Crystal	Space group	System	Functional	Remark	Result
gaseous MoO(OH)F2I	-	-	ωB97X-D3(BJ)	-	μ_tot 2.67 D
wurtzite AlN	P63mc	B on Al's site next to a vacancy of Al, charge -3, atom: N with 1 B at 1.50 Å and 2 Al at 1.84 to 1.85 Å, 1.5 Å from the defect	r2SCAN ΔSCF	such values missed their lab check	N 1s binding energy shift with respect to the pristine bulk -2.50 eV; N 1s initial-state CLS vs. defect-free bulk -2.44 eV; final-state contribution to the N 1s core-level shift relative to the perfect crystal -0.06 eV
clean Ru(0001) surface after uptake of 5.3 Cl atoms/nm²	-	reaction 1/2 Cl2(g) → Cl(surface), surface area of 0.76 nm² per cell	r2SCAN+rVV10	this method missed its lab check	average reaction energy from zero to this coverage -2.86 eV; mean energy of reaction for raising the coverage from 4.0 per nm² to this value -2.93 eV
La occupying one Zr lattice site in an orthorhombic-phase Hf₀.₅Zr₀.₅O₂ stack with TiN(111) top and bottom electrodes and excess O at an areal density of 5.6 nm⁻²	-	2.9 Å from the electrode's outer plane at interface 2, at a site bonded to 6 O, 6.3×10¹³ per cm²	LAK	one site in one model	change in the electrode's Bader electron count caused by the defect -0.39; charge state of the La atom by Bader charge partitioning 2.15 e
w-ZnO with 4.17% Ga and 2.08% compensating vacancies on the cation sublattice	-	0 GPa, Zn₄₅Ga₂O₄₈ quasirandom supercell, single configuration, one polar domain	HSE06 hybrid DFT	not checked against measurements	second-order elastic constant C11 203 GPa; second-order elastic constant C12 113 GPa; second-order elastic constant C13 98 GPa; second-order elastic constant C33 206 GPa; second-order elastic constant C44 42 GPa
one Y atom on a free-standing pristine MoTe₂ monolayer with the trigonal prismatic 1H structure	-	-	HSE06+rVV10 on r2SCAN+rVV10 geometries	the same calculation in r2SCAN+rVV10 missed its lab check	E_b at the lowest-energy site, relative to the free atom (positive = bound) 3.94 eV; energy of the transition state for crossing the sheet, with the free atom as zero -1.77 eV
α-aluminum oxide	-	Ru_Al, overall spin moment 2 μB when the defect charge is -3, 1 μB when it is -4, metastable arrangement when it is -3	r2SCAN meta-GGA	one charge is never the lowest (negative U); an unsure charge correction	mass-weighted displacement ΔQ between charge states -3 and -4 9.26 amu^½ Å; largest atom displacement on changing charge state, -3/-4 1.20 Å
amorphous In-Ga-Zn oxide (In:Ga:Zn = 5:1:3)	-	In atom (bonded to 5 O; to 6 O without the defect; 3.84 Å from the defect) at an O vacancy holding one H (charge +1; as H on metal; the missing O was bonded to 3 In and 1 Zn; nearest metals In at 1.9 Å, In at 2.5 Å, In at 2.5 Å, Zn at 2.6 Å and In at 3.3 Å)	LAK on r2SCAN geometries	such values missed their lab check, which had only other elements; a learned potential made the glass; includes a lasting rearrangement of the glass	C_Q(¹¹⁵In) -206 MHz